Computed values

r2SCAN meta-GGA run on fluorite-type scandium dihydride in Fm-3m finished: volume-normalized absorption cross section of a small nanosphere in water (400–700 nm) = 18 μm²/μm³, volume-normalized absorption cross section of a small nanosphere in water (700–1350 nm) = 18 μm²/μm³
r2SCAN meta-GGA run on Sr-Pd-Ga compound Sr3Pd3Ga8 in C2/m finished: volume-normalized absorption cross section of a small nanosphere in water (400–700 nm) = 18 μm²/μm³, volume-normalized absorption cross section of a small nanosphere in water (700–1350 nm) = 4.2 μm²/μm³
r2SCAN meta-GGA run on Mg-Ir-Ga compound MgIrGa in P-6m2 finished: volume-normalized absorption cross section of a small nanosphere in water (400–700 nm) = 13 μm²/μm³, volume-normalized absorption cross section of a small nanosphere in water (700–1350 nm) = 5.7 μm²/μm³
r2SCAN meta-GGA run on Mn-Fe-Ru compound MnFe2Ru in F-43m finished: volume-normalized absorption cross section of a small nanosphere in water (400–700 nm) = 11 μm²/μm³, volume-normalized absorption cross section of a small nanosphere in water (700–1350 nm) = 3.6 μm²/μm³